| formula | symmetry | case | theory | result |
|---|---|---|---|---|
| Ta2Ru3 | I4/mmm, tetragonal | - | r2SCAN | lattice constant a 3.169 Å; lattice constant c 15.61 Å; density 14.09 g/cm³; mean distance to the nearest neighbour 2.628 Å; mean distance from Ta to its 8 nearest neighbours 2.686 Å |
| BaGaTaO5 | C2/c, monoclinic | - | HSE06 | lattice constant a 7.115 Å; lattice constant b 9.447 Å; lattice constant c 7.569 Å; density 6.711 g/cm³; mean distance to the nearest neighbour 1.978 Å; β of the conventional cell 114.4 ° |
| ZrIrSn | P-62c, hexagonal | point defect Pt_Ir (10-fold site), substituted fraction x = 1/12 | r2SCAN | lattice constant a 7.335 Å; lattice constant c 7.439 Å; mean distance from the doped site to its 10 nearest neighbours 2.920 Å; change in volume per atom 0.237 % |
| Y2Cu3Zn4Al | P-4m2, tetragonal | point defect Pb_Al, substituted fraction x = 1/4 | r2SCAN | lattice constant a 4.005 Å; lattice constant c 10.76 Å; mean distance from the doped site to its 8 nearest neighbours 2.790 Å; change in volume per atom 1.666 % |
| La2Cu2O5 | Pbam, orthorhombic | point defect Y_La, substituted fraction x = 1/8 | r2SCAN | lattice constant a 5.482 Å; lattice constant b 10.46 Å; lattice constant c 3.855 Å; mean distance from the doped site to its 10 nearest neighbours 2.583 Å; change in volume per atom -0.579 % |
| GdNbO4 | C2/c | Re substituting for Nb, 25% Re | PBEsol | lattice constant a 6.983 Å; lattice constant b 11.01 Å; lattice constant c 5.062 Å; mean distance from the doped site to its 4 nearest neighbours 1.888 Å; change in volume per atom -0.557 % |
| HfCuGeSi | P4/nmm, tetragonal | - | r2SCAN | lattice constant a 3.725 Å; lattice constant c 8.980 Å; density 9.134 g/cm³; mean distance to the nearest neighbour 2.545 Å; shortest distance between two atoms 2.393 Å |
| Mn2Fe2Co3Ni9 | Pmm2 | - | r2SCAN | lattice constant a 3.519 Å; lattice constant b 3.552 Å; lattice constant c 14.17 Å |
| LaOH | F-43m | - | r2SCAN | lattice constant a 5.673 Å |
| PdAl2 | Fm-3m, cubic | point defect Mo_Al, substituted fraction x = 1/32 | r2SCAN | lattice constant a 5.906 Å; mean distance from the doped site to its 4 nearest neighbours 2.575 Å; change in volume per atom 0.192 % |
| TaZn3 | P4/mmm, tetragonal | point defect Cu_Zn (next to 4 Ta and 8 Zn), substituted fraction x = 1/24 | r2SCAN | lattice constant a 2.854 Å; lattice constant c 7.206 Å; mean distance from the doped site to its 12 nearest neighbours 2.731 Å; change in volume per atom -0.567 % |
| InAlAsSb | P3m1 | Sn substituting for In (next to 1 As and 3 Sb), 1 in 8 | r2SCAN | lattice constant a 4.336 Å; lattice constant c 14.26 Å; mean distance from the doped site to its 4 nearest neighbours 2.774 Å; change in volume per atom 0.737 % |
| RaO | - | (11-20)-cut slab, with a thickness of about 12 Å | PBEsol | lattice constant a 6.715 Å; lattice constant b 6.725 Å; mean distance to the nearest neighbour 2.621 Å; height between the outermost atoms 9.980 Å |
| Sr2ZrSnO6 | P21/c | Bi substituting for Sn, 1 in 4 | r2SCAN | lattice constant a 5.790 Å; lattice constant b 5.831 Å; lattice constant c 10.04 Å; mean distance from the doped site to its 6 nearest neighbours 2.191 Å; change in volume per atom 2.062 % |
| fergusonite LuNbO4 | - | point defect Ge_Nb, substituted fraction x = 1/4 | r2SCAN | lattice constant a 7.351 Å; lattice constant b 10.78 Å; lattice constant c 5.164 Å; mean distance from the doped site to its 4 nearest neighbours 1.782 Å; change in volume per atom -1.091 % |
| WFeIr6 | P4/mmm | Au substituting for Ir (site 2 of 2), 1 in 24 | PBEsol | lattice constant a 5.409 Å; lattice constant c 3.833 Å; mean distance from the doped site to its 12 nearest neighbours 2.742 Å; change in volume per atom 0.620 % |
| Pd2AgCuIn | R3m, rhombohedral | - | r2SCAN | lattice constant a 2.925 Å; lattice constant c 32.67 Å |
| Chevrel-phase SrMo6Se8 | - | point defect W_Mo, substituted fraction x = 1/12 | r2SCAN | lattice constant a 9.653 Å; lattice constant c 12.14 Å; mean distance from the doped site to its 9 nearest neighbours 2.642 Å; change in volume per atom 0.090 % |
| LaCu2Sb2 | Cmme, orthorhombic | point defect P_Sb (5-fold site), substituted fraction x = 1/12 | PBEsol | lattice constant a 6.429 Å; lattice constant b 6.487 Å; lattice constant c 9.968 Å; mean distance from the doped site to its 5 nearest neighbours 2.303 Å; change in volume per atom -2.059 % |
| LaRuNAs | P4/nmm, tetragonal | - | r2SCAN | lattice constant a 4.080 Å; lattice constant c 8.315 Å |
| Ti2MnRh2AuAl2 | P-4m2, tetragonal | - | r2SCAN | lattice constant a 4.247 Å; lattice constant c 6.280 Å; density 8.904 g/cm³; mean distance to the nearest neighbour 2.604 Å; mean distance from Al to its 13 nearest neighbours 2.776 Å |
| Sc5Te8 | C2/m, monoclinic | point defect Se_Te (site 2 of 3), substituted fraction x = 1/16 | r2SCAN | lattice constant a 13.68 Å; lattice constant b 8.241 Å; lattice constant c 9.762 Å; mean distance from the doped site to its 3 nearest neighbours 2.630 Å; change in volume per atom -0.642 % |
| Ga5As4Sb | I-4m2, tetragonal | - | HSE06 | lattice constant a 4.084 Å; lattice constant c 28.87 Å; density 5.310 g/cm³; mean distance to the nearest neighbour 2.489 Å; shortest distance between two atoms 2.476 Å |
| CdCoOS | P4/nmm, tetragonal | - | PBEsol | lattice constant a 3.728 Å; lattice constant c 8.380 Å; density 6.257 g/cm³; mean distance to the nearest neighbour 2.183 Å; shortest distance between two atoms 1.915 Å |
| Ge3SiC | Cm, monoclinic | - | r2SCAN | lattice constant a 12.03 Å; lattice constant b 3.671 Å; lattice constant c 9.007 Å; β of the conventional cell 119.0 ° |
| delafossite LaCuO2 | - | point defect As_Cu, substituted fraction x = 1/8 | r2SCAN | lattice constant a 3.855 Å; lattice constant c 17.05 Å; mean distance from the doped site to its 2 nearest neighbours 2.009 Å; change in volume per atom 1.103 % |
| Pb4Zr3TiO12 | Cm, monoclinic | point defect S_O (site 2 of 7), x_S = 4.17% | HSE06 | lattice constant a 11.31 Å; lattice constant b 11.31 Å; lattice constant c 4.714 Å; mean distance from the doped site to its 2 nearest neighbours 2.710 Å; change in volume per atom 6.333 % |
| Ba4OBr6 | P6_3mc, hexagonal | point defect Y_Ba (10-fold site), substituted fraction x = 1/16 | HSE06 | lattice constant a 10.43 Å; lattice constant c 7.861 Å; mean distance from the doped site to its nearest neighbour 2.034 Å; change in volume per atom -1.039 % |
| BaSbAs2 | C2/m | In substituting for Sb, 1 in 8 | r2SCAN | lattice constant a 10.49 Å; lattice constant b 8.071 Å; lattice constant c 6.210 Å; mean distance from the doped site to its 3 nearest neighbours 2.733 Å; change in volume per atom -0.083 % |
| Ta2NbSi3C6 | P3m1, trigonal | point defect Ge_C (site 6 of 6), substituted fraction x = 1/24 | r2SCAN | lattice constant a 3.253 Å; lattice constant c 16.45 Å; mean distance from the doped site to its 4 nearest neighbours 2.230 Å; change in volume per atom 2.865 % |
| TaNb6In | Pm-3, cubic | - | r2SCAN | lattice constant a 5.289 Å |
| Ti3IrPdIn3 | P-6 | Zr substituting for Ti, 1 in 9 | r2SCAN | lattice constant a 7.308 Å; lattice constant c 3.176 Å; mean distance from the doped site to its 12 nearest neighbours 3.009 Å; change in volume per atom 2.153 % |